Task: estimate the DFT-HSE06 result for the (010) surface plane of SnB2S4 [P21/c] (outermost layer S, subsurface B, from the bulk band edges).
Answer: CBM depth below vacuum 3.53 eV

Q: What does r2SCAN+rVV10 give for the (100) surface of BaSnS2 [P21/c] (ending in S over Sn and S, from the bulk band edges)?
A: The CBM depth below vacuum is 4.14 eV.

Q: What does r2SCAN+rVV10 give for the (310) surface of Mg2CdTeSe2 [Cmc21] (ending in MgCdTeSe over MgSe, from the bulk band edges)?
A: The CBM depth below vacuum is 3.82 eV.

Task: estimate the DFT-r2SCAN result for the (101) surface plane of orthorhombic distrontium germanide (outermost layer Sr, subsurface SrGe, from the bulk band edges).
Answer: CBM depth below vacuum 1.73 eV

Task: estimate the r2SCAN+U+rVV10 result for the (10-10) surface plane of CoBr2 (cobalt bromide) [P-3m1] (outermost layer Br, subsurface Co, from the bulk band edges).
Answer: CBM depth below vacuum 4.70 eV

Task: estimate the DFT-r2SCAN result for the (10-14) surface of MgTi2(PO4)3 [R-3c] (ending in O over TiO, from the bulk band edges).
Answer: CBM depth below vacuum 4.35 eV

Task: estimate the DFT-HSE06 result for the (011) surface plane of NiIn(BO3)2 [P-1] (outermost layer O, subsurface O and NiInB2O2, from the bulk band edges).
Answer: CBM depth below vacuum 6.47 eV

Q: What does DFT-HSE06 give for the (100) surface plane of GeAs4S8 [F-43m] (outermost layer As2S4, subsurface Ge, from the bulk band edges)?
A: The CBM depth below vacuum is 4.32 eV.